When ordered Ba0.5Ca0.5 (space group P4/nmm) is calculated with PET-OMat-S (machine-learned potential) (remark: doubtful: it relaxed to a cell whose proportions differ from the given one's by over 8%), the average volume per atom is 53 Å3/atom. When Co4AgSe8 (space group F-43m) is calculated with DFT-HSE06, the electronic density of states near the Fermi level (within about 0.4 eV) is 0.343 states/eV per atom. When a neutral carbon vacancy defect (Vac_C) in Ti2CF2 MXene (35 atoms per supercell, pure elements as reference) is calculated with SG4 (remark: doubtful: it includes the strain energy of another functional's geometry), the E_f is 3.1 eV. When a free-standing 2D crystal of α-Nb3Br8 (2-layer slab) is calculated with r2SCAN+D3(BJ)-ATM, the electronic density of states near the Fermi level (within about 0.2 eV) is 0.492 states/eV per atom. We ran DFT-r2SCAN on a calcium substitutional on potassium (Ca_K) in KLaTa2O6 (space group Fm-3m) (site fraction 1/4) and found that its cell length a is 8.042 Å, its mean distance between the dopant and its 12 nearest neighbours is 2.777 Å and its lattice volume change on a per-atom basis is 0.019 %. We ran r2SCAN+D3(BJ) on a carbon substitutional on nitrogen (C_N) (site 3 of 7) in ScGa3Al3N7 (space group Cm) (site fraction 1/21) (remark: doubtful: it includes the strain energy of another functional's geometry) and found that its substitution energy is 4.5 eV. When Sb substituting for Si in Ag2CdSiS4 (space group Pmn21) (1 in 4) is calculated with DFT-r2SCAN, the substitution energy is 2.7 eV. When ScNaNbVO7 (space group P1) is calculated with DFT-r2SCAN, the reciprocal of the direction-averaged inverse hole effective mass is 2.770 mₑ and the enthalpy of mixing ΔH_mix from the C2 end members ScNaV2O7 and ScNaNb2O7 is 6.156 meV per atom. We ran r2SCAN+SOC on the (001) surface of SrMg2Pt (space group Cmcm) (16.2 Å film) and found that its work function φ is 3.2 eV. When the (001) surface plane of FeBi2F8 (space group C2/m) (t_film = 8.8 Å) is calculated with DFT-r2SCAN, the IP is 2.9 eV. We ran DFT-HSE06 on the (11-20) surface of InBiTe2 (space group R3m) (6.6 Å film) and found that its theoretical electronic band gap is 0.8 eV. We ran rVV10 on a free-standing 2D crystal of SnBiSbTe4 (space group P2/m) (1L) and found that its cleaving energy is 0.4 J/m^2. When the (010) surface plane of VO2 (space group P-1) (t_film = 10.0 Å) is calculated with DFT-HSE06, the IP is 6.4 eV. When a neutral aluminum vacancy defect (Vac_Al) (site 1 of 3) in In2GaAl3As6 (space group P3m1) (36 atoms per supercell, pure elements as reference) is calculated with r2SCAN+rVV10 (remark: doubtful: it includes the strain energy of another functional's geometry), the E_f is 3.5 eV. When the (001) surface plane of V4AgS8 (space group I-4m2) (t_film = 14.4 Å) is calculated with PBEsol+DMFT, the largest lasting magnetic moment of any d shell in the paramagnetic regime is 1.461 Bohr magnetons and the maximum instantaneous local moment of a d shell is 2.174 Bohr magnetons. We ran AM05 on the (100) surface of AlAsO4 (space group P21) (8.9 Å film) (remark: doubtful: a missing or small moment may come from starting with too little spin, or none) and found that its work function φ is 7.2 eV. We ran DFT-r2SCAN on a manganese substitutional on tantalum (Mn_Ta) (8-fold site) in Ta3Ru4Al (space group R-3m) (site fraction 1/12) (remark: doubtful) and found that its spin polarisation in the vicinity of the Fermi level is 7.63 % and its total spin moment ms of the cell is 4.392 Bohr magnetons. When the (10-10) surface plane of Mg2HfPt3 (space group P-3m1) (t_film = 7.9 Å) is calculated with mBEEF, the work function φ is 4.0 eV. We ran rev-vdW-DF2 on the (101) surface plane of Sc2HfRu3 (space group P4/mmm) (t_film = 6.0 Å) (remark: doubtful: it includes the strain energy of another functional's geometry) and found that its surface energy per unit area is 2.6 J/m^2. When BaSrNiF6 (space group P3m1) is calculated with DFT-PBEsol, the net spin moment is 0.2 Bohr magnetons per atom. When a carbon substitutional on nitrogen (C_N) in Ti6N (space group P-31m) (site fraction 1/4) is calculated with DFT-r2SCAN, the electronic density of states near the Fermi level (within about 0.4 eV) is 0.833 states/eV per atom. We ran DFT-r2SCAN on the (010) surface plane of NbCoB2 (space group Pnma) (t_film = 7.9 Å) and found that its work function φ is 4.5 eV. When PdRhNi2AsP (space group P4mm) is calculated with DFT-PBEsol, the cell length a is 3.551 Å, the lattice constant c is 6.032 Å, the ρ_calc is 9.445 g/cm3, the mean NN distance is 2.291 Å, the mean nearest-neighbour distance of Rh is 2.252 Å and the mean nearest-neighbour distance of Pd is 2.378 Å. We ran DFT-PBEsol on the (010) surface of SnGeTe3 (space group Ima2) (18.9 Å film) and found that its surface energy per unit area is 0.2 J/m^2. When a neutral Pd vacancy in HfPd2P2 (space group P-3m1) (30-atom cell) is calculated with DFT-r2SCAN, the electronic density of states near the Fermi level (within about 0.4 eV) is 0.540 states/eV per atom. We ran rev-vdW-DF2 on a gold substitutional on palladium (Au_Pd) in MgPd2Ag (space group P4/mmm) (site fraction 1/16) (remark: doubtful: it includes the strain energy of another functional's geometry) and found that its substitution energy is -0.2 eV. When an antimony substitutional on mercury (Sb_Hg) in Hg2Zn5Se7 (space group Imm2) (site fraction 1/4) is calculated with DFT-r2SCAN, the theoretical largest Eg near the Fermi energy is 0.904 eV and the theoretical energy of the lowest unoccupied state relative to the highest occupied state is 0.000 eV. When a neutral O vacancy in Ti8C4NO3 (space group R-3m) (32-atom cell) is calculated with DFT-r2SCAN, the electronic density of states near the Fermi level (within about 0.4 eV) is 0.366 states/eV per atom. When MgPb4Se5 (space group C2/m) is calculated with DFT-PBEsol (remark: without LO-TO splitting), the highest phonon wavenumber at q = 0 (without LO–TO splitting) is 192 cm⁻¹. When the (100) surface plane of HgS (space group Pmn2_1) (t_film = 9.6 Å) is calculated with CHGNet 0.3.0 (machine-learned potential), the surface energy per unit area is 0.0 J/m^2. When the (11-20) surface plane of ordered Mg0.25Hg0.75S0.75Se0.25 (space group R3m) (t_film = 8.3 Å) is calculated with DFT-r2SCAN, the mean NN distance is 2.477 Å, the vertical distance between the film's topmost and bottommost nuclei is 7.164 Å and the minimum atomic pair distance r_min is 2.392 Å. We ran PBEsol+SOC on the (100) surface plane of Hg2ZnS3 (space group Cmc2_1) (t_film = 12.1 Å) and found that its electron affinity (EA) is 4.8 eV.